Simulation summary

Formula & Symmetry & Case & Functional & Remark & Result & lab value \\
\hline
orthorhombic TiWN2 & Imm2, orthorhombic & - & DFT-PBEsol & - & density of electronic states g(E) within roughly 0.4 eV on either side of the Fermi level 0.093 states/eV per atom & - \\
In6PAs3Sb2 & P3m1 & neutral As vacancy (site 1 of 3), 36-atom cell & WC & - & density of electronic states g(E) within roughly 0.4 eV on either side of the Fermi level 0.458 states/eV per atom & - \\
hexagonal HfRhGe & P-62m, hexagonal & - & DFT-PBE & - & density of electronic states g(E) within roughly 0.4 eV on either side of the Fermi level 0.608 states/eV per atom & - \\
Nb2CAs MAX phase & - & neutral As_i, 32-atom cell & DFT-PBEsol & - & density of electronic states g(E) within roughly 0.4 eV on either side of the Fermi level 0.387 states/eV per atom & - \\
Be4HfTi3Si4 & P2/m & neutral Si vacancy (site 2 of 2), 24-atom cell & DFT-PBEsol & - & density of electronic states g(E) within roughly 0.4 eV on either side of the Fermi level 0.438 states/eV per atom & - \\
In2CN & R-3m & neutral C vacancy, 28-atom cell & PW91 & - & density of electronic states g(E) within roughly 0.4 eV on either side of the Fermi level 0.322 states/eV per atom & - \\
WHfTiVO8 & P2 & - & DFT-PBEsol & - & density of electronic states g(E) within roughly 0.4 eV on either side of the Fermi level 0.521 states/eV per atom; spin polarization around the Fermi energy 61.47 %; largest atomic spin magnetic moment 1.836 μ_B & - \\
CuAlSiSe4 & C2 & Ag substituting for Cu, 1 in 6 & DFT-PBE & doubtful & density of electronic states g(E) within roughly 0.4 eV on either side of the Fermi level 0.290 states/eV per atom & - \\
HfTaNbC3 & I4mm & Sn substituting for Nb, 1 in 5 & vdW-DF & - & density of electronic states g(E) within roughly 0.4 eV on either side of the Fermi level 0.292 states/eV per atom & - \\
MnP-type PtGe (010) & Pnma, orthorhombic & 7.5 Å film & DFT-PBE & - & density of electronic states g(E) within roughly 0.4 eV on either side of the Fermi level 0.491 states/eV per atom & - \\
trigonal GeSi2C2Sn & P3m1, trigonal & - & DFT-PBE & - & density of electronic states g(E) within roughly 0.4 eV on either side of the Fermi level 0.113 states/eV per atom & - \\
TaNbW2S8 & - & 2D sheet & GFN1-xTB (tight binding) & - & density of electronic states g(E) within roughly 0.4 eV on either side of the Fermi level 0.531 states/eV per atom & - \\
trigonal NbMoS2Se2 & P3m1, trigonal & W_Mo, 1 in 4 & DFT-PBE & doubtful & density of electronic states g(E) within roughly 0.4 eV on either side of the Fermi level 0.378 states/eV per atom & - \\
Pt2Si & Fmmm & Ni substituting for Pt, under +1.2% of biaxial strain in the (110) plane, 1 in 16 & DFT-PBEsol & - & density of electronic states g(E) within roughly 0.4 eV on either side of the Fermi level 0.287 states/eV per atom & - \\
monoclinic TaNb3P2N2 & Pm, monoclinic & - & revTPSS & - & density of electronic states g(E) within roughly 0.4 eV on either side of the Fermi level 0.408 states/eV per atom & - \\
orthorhombic Pd2SiGe & Pmc2_1, orthorhombic & - & DFT-PBE & - & density of electronic states g(E) within roughly 0.4 eV on either side of the Fermi level 0.261 states/eV per atom & - \\
orthorhombic Hf2Zr3SiCN3 & Imm2, orthorhombic & - & DFT-PBEsol & - & density of electronic states g(E) within roughly 0.4 eV on either side of the Fermi level 0.306 states/eV per atom & - \\
cubic MoO3 & - & Ta_Mo, 1 in 8 & PBE+rVV10L & doubtful & density of electronic states g(E) within roughly 0.4 eV on either side of the Fermi level 0.227 states/eV per atom & - \\
tetragonal TaNbC2 & P4/mmm, tetragonal & Ti_Ta, 12.5% Ti & BLYP & - & density of electronic states g(E) within roughly 0.4 eV on either side of the Fermi level 0.346 states/eV per atom & - \\
rhombohedral Si2CGe & R3m, rhombohedral & neutral Ge_Si (next to 4 C), 32-atom cell & GFN1-xTB (tight binding) & - & density of electronic states g(E) within roughly 0.4 eV on either side of the Fermi level 0.126 states/eV per atom & - \\
orthorhombic CoNiF4 & Cmmm, orthorhombic & Cr_Co, 1 in 4 & DFT-PBE & doubtful & density of electronic states g(E) within roughly 0.4 eV on either side of the Fermi level 0.494 states/eV per atom; spin polarization around the Fermi energy -17.18 %; largest atomic spin magnetic moment 2.567 μ_B & - \\
Pt4S2Se3Te3 & P3m1 & - & r2SCAN+D3(BJ) & - & density of electronic states g(E) within roughly 0.4 eV on either side of the Fermi level 0.278 states/eV per atom & - \\
SrCu2Sb2 & P4/nmm & neutral Cu-on-Sb antisite (5-fold site), 30-atom cell & DFT-PBE & - & density of electronic states g(E) within roughly 0.4 eV on either side of the Fermi level 0.252 states/eV per atom & - \\
hexagonal TiMo3S8 & P-6m2, hexagonal & - & DFT (LDA) & - & density of electronic states g(E) within roughly 0.4 eV on either side of the Fermi level 0.144 states/eV per atom & - \\
tetragonal InGaSe2 & P4/mmm, tetragonal & Sb_Se (next to 2 Ga and 4 In), 1 in 16 & DFT-PBEsol & - & density of electronic states g(E) within roughly 0.4 eV on either side of the Fermi level 0.359 states/eV per atom & - \\
rock salt ZrC & - & - & DFT-r2SCAN & - & density of electronic states g(E) within roughly 0.4 eV on either side of the Fermi level 0.140 states/eV per atom; G_VRH 171.3 GPa; Hill-averaged Young's modulus 411.9 GPa; stiffness matrix element C11 471.0 GPa; stiffness matrix element C12 110.7 GPa; stiffness matrix element C44 165.6 GPa & shear modulus = 165 GPa (NaCl type), Young's modulus = 400 GPa (298 K), C11 = 472 GPa (rock salt, single crystal), C12 = 98.7 GPa (single crystal, 298 K, carbon-deficient, ZrC0.89 to ZrC0.94), C44 = 159.3 GPa (single crystal, 298 K, carbon-deficient, ZrC0.89 to ZrC0.94) \\
monoclinic Si6C3SnGe2 & Cm, monoclinic & - & r2SCAN+SOC & - & density of electronic states g(E) within roughly 0.4 eV on either side of the Fermi level 0.059 states/eV per atom & - \\
tetragonal LiRh2Si2 & P4/mbm, tetragonal & - & DFT (LDA) & - & density of electronic states g(E) within roughly 0.4 eV on either side of the Fermi level 0.257 states/eV per atom & - \\
FeB-type TiSi & Pnma & Ge substituting for Si, 6.25% Ge & DFT-PBE & - & density of electronic states g(E) within roughly 0.4 eV on either side of the Fermi level 0.404 states/eV per atom & - \\
trigonal TiSnS2Te2 & P3m1, trigonal & Sb_Sn, 1 in 4 & PBE+D3(BJ) & - & density of electronic states g(E) within roughly 0.4 eV on either side of the Fermi level 0.515 states/eV per atom & - \\
orthorhombic Ru2NiAl3 & Cmmm, orthorhombic & - & DFT-PBEsol & - & density of electronic states g(E) within roughly 0.4 eV on either side of the Fermi level 0.313 states/eV per atom & - \\
monoclinic Pt3S2Se4 & C2/m, monoclinic & neutral Pt_S, 27-atom cell & rev-vdW-DF2 & - & density of electronic states g(E) within roughly 0.4 eV on either side of the Fermi level 0.238 states/eV per atom & - \\